DFT results

| compound | system | method | remark | result |
|---|---|---|---|---|
| WF6 adsorbed on bare InAs(110) | coverage 0.64 per nm², intact | r2SCAN+rVV10 | - | E_def,surf 0.29 eV; deformation energy of the adsorbate 1.44 eV; interaction energy of the deformed adsorbate and surface -2.39 eV; adsorption energy contribution from nonlocal vdW correlation -0.35 eV |
| ClF₃ adsorbed on bare wurtzite-phase ZnO(101̄0) | adsorbed without dissociation, 0.75/nm² | r2SCAN+rVV10 | at best metastable, as a reacted form is lower in r2SCAN+rVV10 | E_def,surf 0.62 eV; deformation energy of the adsorbate 0.79 eV; interaction energy of the deformed adsorbate and surface -3.56 eV; adsorption energy contribution from nonlocal vdW correlation -0.23 eV; change in zero-point energy upon adsorption 0.01 eV; highest harmonic wavenumber of the adsorbate 595 cm⁻¹ |
| ZnEt2 adsorbed on bare monoclinic WO3(001) | adsorbed without dissociation, 0.92/nm² | r2SCAN+rVV10 | the gap nearly closes, so it's sensitive to the cell and method; at best metastable, as a reacted form is lower in r2SCAN+rVV10 | E_def,surf 0.12 eV; deformation energy of the adsorbate 0.08 eV; interaction energy of the deformed adsorbate and surface -1.26 eV; adsorption energy contribution from nonlocal vdW correlation -0.51 eV |
| CH₄ on the α-cristobalite SiO₂(101) facet with 4.9 Si–H bonds per nm² | adsorbed without dissociation, 0.61/nm² | r2SCAN+rVV10 | - | E_def,surf 0.00 eV; deformation energy of the adsorbate 0.00 eV; interaction energy of the deformed adsorbate and surface -0.14 eV; adsorption energy contribution from nonlocal vdW correlation -0.09 eV; change in zero-point energy upon adsorption 0.03 eV; highest harmonic wavenumber of the adsorbate 3152 cm⁻¹ |
| ClF₃ at the mono-Cl-terminated Si(111) surface, one Cl per topmost Si | adsorbed without dissociation, 0.87/nm² | r2SCAN+rVV10 | at best metastable, as a reacted form is lower in r2SCAN+rVV10 | E_def,surf 0.01 eV; deformation energy of the adsorbate 0.00 eV; interaction energy of the deformed adsorbate and surface -0.25 eV; adsorption energy contribution from nonlocal vdW correlation -0.14 eV; change in zero-point energy upon adsorption 0.01 eV; highest harmonic wavenumber of the adsorbate 723 cm⁻¹ |
| O2 adsorbed on Cu(100), with half a layer of Cl in fourfold hollows (c(2×2)) | coverage 0.99 per nm², intact | r2SCAN+rVV10 | - | E_def,surf 0.00 eV; deformation energy of the adsorbate 0.00 eV; interaction energy of the deformed adsorbate and surface -0.12 eV; adsorption energy contribution from nonlocal vdW correlation -0.08 eV; change in zero-point energy upon adsorption 0.01 eV; highest harmonic wavenumber of the adsorbate 1620 cm⁻¹ |
| EtSH adsorbed on chlorinated α-Al2O3(0001), with 5.1 terminal Cl and 5.1 bridging OH per nm² | adsorbed without dissociation, 0.73/nm² | r2SCAN+rVV10 | - | E_def,surf 0.42 eV; deformation energy of the adsorbate 0.01 eV; interaction energy of the deformed adsorbate and surface -1.05 eV; adsorption energy contribution from nonlocal vdW correlation -0.32 eV |
| trifluoroacetylacetone (enol) adsorbed on bare monoclinic ZrO2(-111) | adsorbed without dissociation, 0.75/nm² | r2SCAN+rVV10 | at best metastable, as a reacted form is lower in r2SCAN+rVV10 | E_def,surf 1.70 eV; deformation energy of the adsorbate 2.45 eV; interaction energy of the deformed adsorbate and surface -6.45 eV; adsorption energy contribution from nonlocal vdW correlation -0.66 eV |